DFT results

We ran PBEsol on HSE06 geometries on F on O's site next to interstitial F in monoclinic HfO2 (space group P21/c) (charge -1, spin 1/2, on the O site with 3 Hf at a mean 2.08 Å, about C1 symmetry, nucleus: Hf with 7 O at 2.05 to 2.26 Å, 3.42 Å from the atom with the most spin) (remark: hardly checked against measurements for such a metal; the orbital term is left out, and may be large; the isotropic part lacks core polarization) and found that its A<sub>iso</sub>(¹⁷⁷Hf) is 21.8 MHz and its axial part (A∥ − A<sub>iso</sub>)/2 of the ¹⁷⁷Hf hyperfine tensor is -0.67 MHz.